DFT results

PaTaO5 (C2/c) / r²SCAN+rVV10 / ρ 8.28 g cm⁻³ / energy above the convex hull of competing phases -1 meV/atom / crystal binding energy relative to isolated atoms 7.72 eV/atom
Bi2FeNaO6 (R3, rhombohedral) / r²SCAN+U / ρ 7.30 g cm⁻³ / energy above the convex hull of competing phases 27 meV/atom